DFT results

diamond cubic Si [Fd-3m, no. 227], Sn–S complex (Sn_Si–S_Si), charge +2 by DFT (r2SCAN) (remark: such values missed their lab check; one k-point can split like atoms by about 0.3 eV; the frozen core may make Si's shifts 10 to 20% too large) → initial-state Si 2p core-level binding-energy shift relative to the perfect crystal, averaged over 3 atoms 3.0 Å from the defect center 1.57 eV, initial-state Si 2p core-level binding-energy shift relative to the perfect crystal, averaged over 3 atoms 3.2 Å from the defect center 0.57 eV, initial-state Si 2p core-level binding-energy shift relative to the perfect crystal, averaged over 5 atoms 4.0 Å from the defect center 0.66 eV, silicon 2p initial-state chemical shift in binding energy, referenced to the perfect lattice and averaged over the 3 atoms in the lower-valued of 2 distinct sets lying 4.9 Å from the centre of the defect 0.49 eV, mean Si 2p BE shift vs. defect-free bulk in the initial-state approximation (3 atoms 4.9 Å from the defect centre, higher-valued of 2 groups at this distance) 0.59 eV